Calculated properties

InIr3V2 (P4/mmm) | r2SCAN meta-GGA | DOS near E_F (about ±0.4 eV) 0.850 states/eV per atom | highest zone-center phonon frequency of the computed cell 309.7 cm⁻¹
Sn3Sr2O8 (C2/m) | GGA-PBEsol | electron effective mass m* 0.35 m₀